Simulation summary

Calculations on nitrogen substituting for oxygen in hafnon (HfSiO$_4$) (charge -1, atom: Hf with 1 N at 2.02 Å and 7 O at 2.13 to 2.33 Å, 2.0 Å from the defect) with PBEsol ΔSCF on r²SCAN geometries (remark: such values missed their lab check, which had only other elements; the frozen core may make Hf's shifts 10 to 20% too large) yield a binding-energy shift of the Hf 4f photoemission peak from its position in the defect-free material of -1.03 eV. Calculations on Bi on Hf's site in monoclinic HfO2 [P21/c] (charge -1, atom: Hf with 7 O at 1.99 to 2.25 Å, 3.9 Å from the defect) with PBEsol ΔSCF on r²SCAN geometries (remark: such values missed their lab check, which had only other elements; the frozen core may make Hf's shifts 10 to 20% too large) yield a binding-energy shift of the Hf 4f photoemission peak from its position in the defect-free material of -0.30 eV. Calculations on tungsten substituting for hafnium in ordered Hf$_{0.5}$Zr$_{0.5}$O$_2$ [Pc] (polar orthorhombic phase, Hf and Zr in alternate (001) planes, charge +2, atom: Hf with 7 O at 2.02 to 2.32 Å, 3.8 Å from the defect) with HSE06 ΔSCF on r²SCAN geometries (remark: such values missed their lab check, which had only other elements; the frozen core may make Hf's shifts 10 to 20% too large) yield a binding-energy shift of the Hf 4f photoemission peak from its position in the defect-free material of 0.37 eV. With r²SCAN ΔSCF, we obtain for a Hf atom (bonded to 7 O at 2.04 to 2.35 Å; 2.8 Å from the defect's centre; 3.5 Å into the amorphous HfO2 from the electrode's outer plane) at H on O's site (2.6 Å into the amorphous HfO2 from the electrode's outer plane) in a stack of amorphous HfO$_2$ film with TiN(001) top and bottom electrodes and 5.2 × 10¹⁴ cm⁻² of extra oxygen (remark: atoms' shifts narrowly missed their lab check; one small model of the interface; the stack has a lower, rebuilt form; atoms move off their sites; a final state screened by an electron from the metal, up to 1 eV under the poorly screened one; the frozen core made Hf's shifts 21% too large in test molecules) a Hf 4f BE shift vs. the same atom without the defect of -0.10 eV.